Crystal; Functional; Remark; Harmonic free energy of adsorption at 10 Pa and 200 °C [eV]; Harmonic free energy of adsorption at 10 Pa and 300 °C [eV]; Harmonic free energy of adsorption at 10 Pa and 400 °C [eV]
F adatom on Si-terminated Mo5Si3(110); optB88-vdW//rev-vdW-DF2; the same calculation in rev-vdW-DF2 missed its lab check on binding energies; -4.01; -3.80; -3.59